Simulation summary

crystal  symmetry  system  method  lattice thermal conductivity in its best direction at 300 K by the Boltzmann equation in r2SCAN [W/(m K)]  mean lattice thermal conductivity with one isotope of each element at 300 K by the Boltzmann equation in r2SCAN [W/(m K)]  share of the heat-carrying phonons' scattering that is by four-phonon collisions at 300 K by the Boltzmann equation in r2SCAN [%]  free path beyond which half of the heat is carried at 300 K by the Boltzmann equation in r2SCAN [nm]  lattice thermal conductivity along a at 300 K by the Boltzmann equation in r2SCAN [W/(m K)]  lattice thermal conductivity along b at 300 K by the Boltzmann equation in r2SCAN [W/(m K)]
Na2LaAg(BO3)2  No. 14  temperature: 300  DFT (r2SCAN)  1.11  1.02  17.4  9.4  1.03  1.07